Calculated properties

[LDA on r2SCAN+rVV10 geometries] unsupported (101) nanosheet comprising 6 cationic layers of t-ZrO2 (P42/nmc), indexed on a 3.6 × 3.6 × 5.2 Å cell, with 2 H2O taken up on each face, doped with 1 Sr for Zr and 1 O vacancy per 45 Å² cell, dopants in the outermost cation layer (remark: the same calculation in r2SCAN+rVV10 missed its lab check; includes a rearrangement of a face with the dopants in the middle): dopant segregation energy referenced to the mid-film site, negative when segregation is favored = -1.939 eV per Sr